{"formula": "HfCo4Sn", "sg": "F-43m", "xc": "r2SCAN meta-GGA", "Im ε_inter at ħω = 0.5 eV": 35, "Im ε_inter at ħω = 0.75 eV": 35, "Im ε_inter at ħω = 1 eV": 51, "Im ε_inter at ħω = 1.25 eV": 43, "Im ε_inter at ħω = 1.5 eV": 41, "Im ε_inter at ħω = 2 eV": 33}
{"formula": "YCu2Sn2", "sg": "C2/m", "xc": "r2SCAN meta-GGA", "Im ε_inter at ħω = 3 eV": 16, "Im ε_inter at ħω = 5 eV": 8.0}
{"formula": "Pd4Cu5Au", "sg": "P4/mmm", "xc": "r2SCAN meta-GGA", "Im ε_inter at ħω = 0.5 eV": 28, "Im ε_inter at ħω = 0.75 eV": 36, "Im ε_inter at ħω = 1 eV": 29, "Im ε_inter at ħω = 1.25 eV": 31, "Im ε_inter at ħω = 1.5 eV": 27, "Im ε_inter at ħω = 2 eV": 17}
{"formula": "Y4GaSe2S", "sg": "P2/m", "xc": "r2SCAN meta-GGA", "Im ε_inter at ħω = 0.5 eV": 12, "Im ε_inter at ħω = 0.75 eV": 16, "Im ε_inter at ħω = 1 eV": 15, "Im ε_inter at ħω = 1.25 eV": 14, "Im ε_inter at ħω = 1.5 eV": 11, "Im ε_inter at ħω = 2 eV": 8.1}
{"formula": "Ca2YPt2", "sg": "P4/mbm", "xc": "r2SCAN meta-GGA", "Im ε_inter at ħω = 0.5 eV": 46, "Im ε_inter at ħω = 0.75 eV": 31, "Im ε_inter at ħω = 1 eV": 18, "Im ε_inter at ħω = 1.25 eV": 26, "Im ε_inter at ħω = 1.5 eV": 26, "Im ε_inter at ħω = 2 eV": 16}
{"formula": "ZrVRu2", "sg": "Fm-3m", "xc": "r2SCAN meta-GGA", "Im ε_inter at ħω = 3 eV": 24, "Im ε_inter at ħω = 5 eV": 16}
{"formula": "LaPd7Zn5", "sg": "Imm2", "xc": "r2SCAN meta-GGA", "Im ε_inter at ħω = 0.5 eV": 118, "Im ε_inter at ħω = 0.75 eV": 53, "Im ε_inter at ħω = 1 eV": 36, "Im ε_inter at ħω = 1.25 eV": 25, "Im ε_inter at ħω = 1.5 eV": 21, "Im ε_inter at ħω = 2 eV": 18}
{"formula": "ZrCd3", "sg": "Pm-3m", "xc": "r2SCAN meta-GGA", "Im ε_inter at ħω = 3 eV": 10, "Im ε_inter at ħω = 5 eV": 12}
{"formula": "MgIr4Al3", "sg": "P4/mmm", "xc": "r2SCAN meta-GGA", "Im ε_inter at ħω = 3 eV": 12, "Im ε_inter at ħω = 5 eV": 7.4}
{"formula": "ordered Ag3In0.5Al0.5", "sg": "P4/mmm", "xc": "r2SCAN meta-GGA", "Im ε_inter at ħω = 0.5 eV": 26, "Im ε_inter at ħω = 0.75 eV": 29, "Im ε_inter at ħω = 1 eV": 11, "Im ε_inter at ħω = 1.25 eV": 9.7, "Im ε_inter at ħω = 1.5 eV": 13, "Im ε_inter at ħω = 2 eV": 7.5}
{"formula": "Sm2Te5", "sg": "Cmcm", "xc": "r2SCAN+rVV10", "Im ε_inter at ħω = 3 eV": 7.9, "Im ε_inter at ħω = 5 eV": 11}
{"formula": "Pd12Sn3Sb", "sg": "P4/mmm", "xc": "r2SCAN meta-GGA", "Im ε_inter at ħω = 0.5 eV": 33, "Im ε_inter at ħω = 0.75 eV": 32, "Im ε_inter at ħω = 1 eV": 44, "Im ε_inter at ħω = 1.25 eV": 59, "Im ε_inter at ħω = 1.5 eV": 50, "Im ε_inter at ħω = 2 eV": 33}
{"formula": "ScHf3", "sg": "P6_3/mmc", "xc": "r2SCAN meta-GGA", "Im ε_inter at ħω = 3 eV": 18, "Im ε_inter at ħω = 5 eV": 5.6}
{"formula": "Y2PdTe", "sg": "Cmcm", "xc": "r2SCAN+rVV10", "Im ε_inter at ħω = 3 eV": 7.1, "Im ε_inter at ħω = 5 eV": 8.5}
{"formula": "ScZr6Co2", "sg": "Immm", "xc": "r2SCAN meta-GGA", "Im ε_inter at ħω = 3 eV": 17, "Im ε_inter at ħω = 5 eV": 8.3}
{"formula": "Au6ZnGa2", "sg": "C2/m", "xc": "r2SCAN meta-GGA", "Im ε_inter at ħω = 0.5 eV": 109, "Im ε_inter at ħω = 0.75 eV": 86, "Im ε_inter at ħω = 1 eV": 61, "Im ε_inter at ħω = 1.25 eV": 48, "Im ε_inter at ħω = 1.5 eV": 30, "Im ε_inter at ħω = 2 eV": 15}
{"formula": "Y3Rh2Zn9", "sg": "Immm", "xc": "r2SCAN meta-GGA", "Im ε_inter at ħω = 0.5 eV": 101, "Im ε_inter at ħω = 0.75 eV": 56, "Im ε_inter at ħω = 1 eV": 46, "Im ε_inter at ħω = 1.25 eV": 33, "Im ε_inter at ħω = 1.5 eV": 26, "Im ε_inter at ħω = 2 eV": 14}
{"formula": "Sc2Ir3Ga", "sg": "P-3m1", "xc": "r2SCAN meta-GGA", "Im ε_inter at ħω = 0.5 eV": 74, "Im ε_inter at ħω = 0.75 eV": 60, "Im ε_inter at ħω = 1 eV": 55, "Im ε_inter at ħω = 1.25 eV": 48, "Im ε_inter at ħω = 1.5 eV": 37, "Im ε_inter at ħω = 2 eV": 18}
{"formula": "VMoNi4", "sg": "C2/m", "xc": "r2SCAN meta-GGA", "Im ε_inter at ħω = 3 eV": 24, "Im ε_inter at ħω = 5 eV": 8.4}
{"formula": "Y2SnTe", "sg": "R-3m", "xc": "r2SCAN+rVV10", "Im ε_inter at ħω = 0.5 eV": 14, "Im ε_inter at ħω = 0.75 eV": 13, "Im ε_inter at ħω = 1 eV": 15, "Im ε_inter at ħω = 1.25 eV": 15, "Im ε_inter at ħω = 1.5 eV": 14, "Im ε_inter at ħω = 2 eV": 11}
{"formula": "TaNbMnFe", "sg": "F-43m", "xc": "r2SCAN meta-GGA", "Im ε_inter at ħω = 3 eV": 23, "Im ε_inter at ħω = 5 eV": 17}
{"formula": "ordered Hf1.5Zr0.5N", "sg": "P-3m1", "xc": "r2SCAN meta-GGA", "Im ε_inter at ħω = 3 eV": 10, "Im ε_inter at ħω = 5 eV": 7.1}
{"formula": "Ti3Nb2MoB4", "sg": "Amm2", "xc": "r2SCAN meta-GGA", "Im ε_inter at ħω = 0.5 eV": 58, "Im ε_inter at ħω = 0.75 eV": 37, "Im ε_inter at ħω = 1 eV": 29, "Im ε_inter at ħω = 1.25 eV": 23, "Im ε_inter at ħω = 1.5 eV": 24, "Im ε_inter at ħω = 2 eV": 26}
{"formula": "SrLa2Pd4Ge4", "sg": "Immm", "xc": "r2SCAN meta-GGA", "Im ε_inter at ħω = 0.5 eV": 64, "Im ε_inter at ħω = 0.75 eV": 49, "Im ε_inter at ħω = 1 eV": 30, "Im ε_inter at ħω = 1.25 eV": 21, "Im ε_inter at ħω = 1.5 eV": 12, "Im ε_inter at ħω = 2 eV": 9.4}